## LuGdTe2 (space group R-3m)
DFT (PBEsol) results
remark: doubtful
DOS near EF (about ±0.2 eV): 0.976 states/eV per atom
DOS spin polarization near EF: -48.36 %

## TiCrCo4 (space group F-43m), -0.75% (001) biaxial strain
DFT (PBEsol) results
DOS near EF (about ±0.2 eV): 1.522 states/eV per atom
DOS spin polarization near EF: -9.96 %
maximum local spin moment: 2.577 μ_B